Computed values

We ran r2SCAN+rVV10 on the reaction Si-N + HCl → Si-Cl + H-N of one molecule with one Si-N bond in amorphous Hf2Si2O5N2 (at one 1.7 Å bond picked as typical, with the attacked Si bonded to 2 O and 2 N, and the leaving N to 3 Si at angles of 122° and 123° to the bond, before the molecule comes) (remark: a learned potential made the glass) and found that its Bader charge of the attacked Si is 3.18 e and its Bader charge of the leaving N is -2.33 e. We ran r2SCAN+rVV10 on the reaction Si-O + HCl → Si-Cl + H-O of one molecule with one Si-O bond in amorphous phase of Zn2SiO4 (at one 1.63 Å bond picked as typical, with the attacked Si bonded to 4 O, and the leaving O to 1 Si and 2 Zn at angles of 122° and 129° to the bond, in the product) (remark: a learned potential made the glass; other bonds change too; the molecule falls apart with no barrier) and found that its Bader charge of the attacked Si is 3.16 e, its Bader charge of the leaving O is -1.25 e, its Bader charge of the molecule's Cl is -0.77 e and its Bader charge of the transferred H is 0.62 e. We ran r2SCAN+rVV10 on the reaction Si-H + HCl → Si-Cl + H2 of one molecule with one Si-H bond in amorphous hydrogenated silicon with 10 at.% hydrogen content (simulated as H12Si108) (at one 1.5 Å bond picked for a low product, with the attacked Si bonded to 1 H and 3 Si, and the leaving H to 1 Si, with the molecule beside it, before it reacts) (remark: a learned potential made the glass) and found that its Bader charge of the attacked Si is 0.73 e, its Bader charge of the leaving H is -0.62 e, its Bader charge of the molecule's Cl is -0.34 e and its Bader charge of the transferred H is 0.28 e. When the reaction Si-O + HBr → Si-Br + H-O of one molecule with one Si-O bond in amorphous phase of Si4O5N2 (at one 1.64 Å bond picked for a low transition state and for a low product, with the attacked Si bonded to 3 O and 1 N, and the leaving O to 2 Si at an angle of 94° to the bond, with the molecule beside it, before it reacts) is calculated with r2SCAN+rVV10 (remark: a learned potential made the glass), the Bader charge of the attacked Si is 3.21 e, the Bader charge of the leaving O is -1.61 e, the Bader charge of the molecule's Br is -0.23 e and the Bader charge of the transferred H is 0.22 e. When the reaction Si-O + NH3 → Si-NH2 + H-O of one molecule with one Si-O bond in amorphous SiO_x (x = 1.5) in a supercell of composition Si44O66 (at one 1.63 Å bond picked as typical, with the attacked Si bonded to 4 O, and the leaving O to 2 Si at an angle of 156° to the bond, with the molecule beside it, before it reacts) is calculated with r2SCAN+rVV10 (remark: the glass is a bond-switching model), the Bader charge of the attacked Si is 3.27 e, the Bader charge of the leaving O is -1.64 e, the Bader charge of the molecule's N is -1.20 e and the Bader charge of the transferred H is 0.41 e. We ran r2SCAN+rVV10 on the reaction Si-O + HCl → Si-Cl + H-O of one molecule with one Si-O bond in BPSG dielectric containing three boron and two phosphorus atoms per 14 silicon atoms (represented by Si28B6P4O75) (at one 1.6 Å bond picked for a low product, with the attacked Si bonded to 4 O, and the leaving O to 1 B and 1 Si at an angle of 140° to the bond, at the transition state) (remark: the glass is a bond-switching model) and found that its Bader charge of the attacked Si is 3.20 e, its Bader charge of the leaving O is -1.51 e, its Bader charge of the molecule's Cl is -0.70 e and its Bader charge of the transferred H is 0.65 e. When the reaction Si-CH3 + HBr → Si-Br + CH4 of one molecule with one Si-CH3 bond in porous organosilicate glass (SiCOH) with two methyl groups to three Si (modelled as Si27C18O45H54) (at one 1.84 Å bond picked for a low transition state, with the attacked Si bonded to 3 O and 1 C, and the leaving C to 3 H and 1 Si at angles of 111°, 111° and 112° to the bond, at the transition state) is calculated with r2SCAN+rVV10 (remark: the glass is a bond-switching model), the Bader charge of the attacked Si is 3.16 e, the Bader charge of the leaving C is -0.31 e, the Bader charge of the molecule's Br is -0.70 e and the Bader charge of the transferred H is 0.00 e. We ran r2SCAN+rVV10 on the reaction Si-O + HCl → Si-Cl + H-O of one molecule with one Si-O bond in densified a-SiO2 (at one 1.64 Å bond picked for a low transition state, with the attacked Si bonded to 4 O, and the leaving O to 2 Si at an angle of 133° to the bond, at the transition state) (remark: the glass is a bond-switching model; a higher saddle may lie on the way) and found that its Bader charge of the attacked Si is 3.22 e, its Bader charge of the leaving O is -1.56 e, its Bader charge of the molecule's Cl is -0.68 e and its Bader charge of the transferred H is 0.63 e. When the reaction Si-OH + CH3OH → Si-OCH3 + H2O of one molecule with one Si-OH bond in amorphous SiO2 with one OH group to six Si (modelled as Si36O75H6) (at one 1.61 Å bond picked for a low transition state, with the attacked Si bonded to 4 O, and the leaving O to 1 H and 1 Si at an angle of 120° to the bond, in the product) is calculated with r2SCAN+rVV10 (remark: the glass is a bond-switching model), the Bader charge of the attacked Si is 3.26 e and the Bader charge of the molecule's O is -1.40 e. We ran r2SCAN+rVV10 on the reaction Si-O + CH3OH → Si-OCH3 + H-O of one molecule with one Si-O bond in phosphosilicate glass with one P to eight Si (modelled as Si32P4O74) (at one 1.63 Å bond picked for a low transition state, with the attacked Si bonded to 4 O, and the leaving O to 1 P and 1 Si at an angle of 155° to the bond, at the transition state) (remark: the glass is a bond-switching model) and found that its Bader charge of the attacked Si is 3.25 e, its Bader charge of the leaving O is -1.50 e, its Bader charge of the molecule's O is -1.36 e and its Bader charge of the transferred H is 0.70 e. When the reaction Si-Si + H2 → Si-H + H-Si of one molecule with one Si-Si bond in amorphous hydrogenated silicon-rich nitride (SiN:H) with 13 atomic percent hydrogen (simulation cell Si52N56H16) (at one 2.26 Å bond picked for a low transition state, with the attacked Si bonded to 3 N and 1 Si, and the leaving Si to 3 N and 1 Si at angles of 96°, 109° and 122° to the bond, with the molecule beside it, before it reacts) is calculated with r2SCAN+rVV10 (remark: the glass is a bond-switching model), the Bader charge of the attacked Si is 2.60 e, the Bader charge of the leaving Si is 2.04 e, the Bader charge of the molecule's attacking H is 0.00 e and the Bader charge of the transferred H is -0.01 e. We ran r2SCAN+rVV10 on the reaction Si-N + H2 → Si-H + H-N of one molecule with one Si-N bond in amorphous Si46N32C26H28 (SiCN:H, [H] = 21 at.%) (at one 1.87 Å bond picked for a low transition state, with the attacked Si bonded to 3 N and 1 C, and the leaving N to 3 Si at angles of 108° and 133° to the bond, at the transition state) (remark: the glass is a bond-switching model) and found that its Bader charge of the attacked Si is 2.92 e, its Bader charge of the leaving N is -2.12 e, its Bader charge of the molecule's attacking H is -0.35 e and its Bader charge of the transferred H is 0.23 e. We ran r2SCAN+rVV10 on the reaction Si-O + HBr → Si-Br + H-O of one molecule with one Si-O bond in amorphous phase of La2Si2O7 (at one 1.66 Å bond picked for a low transition state, with the attacked Si bonded to 4 O, and the leaving O to 2 Si at an angle of 123° to the bond, before the molecule comes) (remark: a learned potential made the glass) and found that its Bader charge of the attacked Si is 3.22 e and its Bader charge of the leaving O is -1.66 e. We ran r2SCAN+rVV10 on the reaction Si-N + H2S → Si-SH + H-N of one molecule with one Si-N bond in amorphous Si2N2O (at one 1.69 Å bond picked as typical, with the attacked Si bonded to 3 N and 1 O, and the leaving N to 3 Si at angles of 121° and 139° to the bond, at the transition state) (remark: a learned potential made the glass; other bonds change too; the attacked bond doesn't fully break) and found that its Bader charge of the attacked Si is 3.05 e, its Bader charge of the leaving N is -2.21 e, its Bader charge of the molecule's S is -0.58 e and its Bader charge of the transferred H is 0.32 e.